[r2SCAN+rVV10 with dielectric-dependent hybrid r2SCAN band edges] tetragonal InGaSb2(001) [zincblende (100)]/cubic InAs(100), lattice match 3 (remark: not checked against measurements): valence band offset E_v(film) − E_v(substrate) = 0.66 eV, conduction band offset E_c(film) − E_c(substrate) = 0.43 eV
[r2SCAN+rVV10 with HSE06 band edges] cubic CdTe(110)/orthorhombic BaB2Se6(001): valence band offset E_v(film) − E_v(substrate) = 0.53 eV, conduction band offset E_c(film) − E_c(substrate) = -0.77 eV